Simulation summary

formula  space group  system  functional  remark  magnetic moment per atom [μ_B/atom]
SrMn₂C₂  #139  -  optPBE-vdW  -  0.66
MnFe₂Ni₂  #166  -  HSE06  -  2.37
NpSe  Fm-3m  (110) surface, 10.1 Å film  r²SCAN  doubtful: the cell isn't fully relaxed  2.30
FePd₅Cu₆  #71  -  WC  -  0.32